InAlO<sub>3</sub> (P6<sub>3</sub>/mmc, No. 194) by HSE06 with spin-orbit coupling where it matters, over all directions -> CBM effective mass 0.30 m_0
SrSO<sub>4</sub> (I4<sub>1</sub>/a, No. 88) by HSE06 with spin-orbit coupling where it matters, over all directions -> CBM effective mass 0.46 m_0
Zn4BeS5 (I-4m2) by r2SCAN, without spin-orbit coupling, over all directions -> CBM effective mass 0.25 m_0
K2NiF4-type CaNdAlO<sub>4</sub> (I4mm, No. 107) by HSE06 with spin-orbit coupling where it matters, over all directions (remark: without spin-orbit coupling) -> CBM effective mass 0.56 m_0
MgCdTe2 (I-42d) by r2SCAN+rVV10, without spin-orbit coupling, over all directions -> CBM effective mass 0.17 m_0
BaGa<sub>4</sub>Se<sub>7</sub> (Pc, No. 7) by r2SCAN+rVV10, without spin-orbit coupling, over all directions -> CBM effective mass 0.24 m_0
Pb<sub>4</sub>Zr<sub>3</sub>TiO<sub>12</sub> (I4mm, No. 107) by r2SCAN+rVV10 -> CBM effective mass 0.34 m_0
Sr<sub>3</sub>As<sub>2</sub>S<sub>6</sub> (R3c, No. 161) by r2SCAN, over all directions -> CBM effective mass 1.74 m_0
Li<sub>2</sub>SnTeO<sub>6</sub> (Pnn2, No. 34) by r2SCAN+rVV10 -> CBM effective mass 0.46 m_0
HfTe<sub>3</sub>O<sub>8</sub> (Ia-3, No. 206), carriers: electrons by HSE06 with spin-orbit coupling where it matters, over all directions -> CBM effective mass 1.05 m_0
GaGeAsO6 (P312) by r2SCAN+rVV10 -> CBM effective mass 0.26 m_0
Cs<sub>3</sub>RbTlAl<sub>3</sub>S<sub>8</sub> (C2, No. 5) by r2SCAN, without spin-orbit coupling, over all directions -> CBM effective mass 1.41 m_0
Hf2TiGeO8 (I-4) by r2SCAN+rVV10, without spin-orbit coupling, over all directions -> CBM effective mass 2.95 m_0
ilmenite-type ZnSnO<sub>3</sub> (R-3, No. 148) by HSE06 with spin-orbit coupling where it matters, over all directions -> CBM effective mass 0.24 m_0
BaLaAlO<sub>4</sub> (Pnma, No. 62) by r2SCAN -> CBM effective mass 0.56 m_0
Mg<sub>3</sub>ZnO<sub>4</sub> (Pmn2<sub>1</sub>, No. 31) by HSE06 with spin-orbit coupling where it matters, over all directions -> CBM effective mass 0.36 m_0
NaCu<sub>3</sub>Hf<sub>2</sub>O<sub>6</sub> (C2/m, No. 12) by r2SCAN, over all directions -> CBM effective mass 0.73 m_0
Li<sub>2</sub>TeO<sub>4</sub> (P4<sub>1</sub>22, No. 91) by r2SCAN+rVV10 -> CBM effective mass 0.64 m_0
SrCa<sub>2</sub>O<sub>3</sub> (P-3m1, No. 164) by HSE06 with spin-orbit coupling where it matters, over all directions -> CBM effective mass 0.55 m_0
Ag<sub>2</sub>MgGeS<sub>4</sub> (I-4, No. 82) by r2SCAN, without spin-orbit coupling, over all directions -> CBM effective mass 0.24 m_0
MgBe3S4 (I-42m) by r2SCAN -> CBM effective mass 0.43 m_0
Sr<sub>3</sub>(BO<sub>3</sub>)As (P6<sub>3</sub>/mmc, No. 194) by HSE06 with spin-orbit coupling where it matters, over all directions -> CBM effective mass 0.28 m_0
Ac<sub>3</sub>AgSiSe<sub>7</sub> (P6<sub>3</sub>, No. 173) by r2SCAN+rVV10, without spin-orbit coupling, over all directions -> CBM effective mass 0.86 m_0
Na3Pr2YO6 (Fddd) by r2SCAN+rVV10 -> CBM effective mass 0.43 m_0